Computed values

elementary step CHC(C)CH* + * → CHCC* + CH* on Mo(111) by RPBE//rev-vdW-DF2 (remark: not checked against measurements) → reaction energy E_rxn, non-interacting separate adsorbates -0.17 eV
B–N bond cleavage in adsorbed BN on Ru(10-15), leaving B* and N* by optB88-vdW//rev-vdW-DF2 (remark: not checked against measurements) → reaction energy E_rxn, non-interacting separate adsorbates 0.20 eV